First-principles data

formula, symmetry, case, functional, remark, softest optical mode frequency at q = 0 (negative if unstable) [cm-1]
BaRuNiAs2, I-4m2, -, SevenNet-0 (machine-learned potential), doubtful: it relaxed to a cell whose proportions differ from the given one's by over 8%, 64.79
Cd₂SnGeN₄, #82, in the Zn₂SnGeN₄ lattice, PBEsol, -, 78.63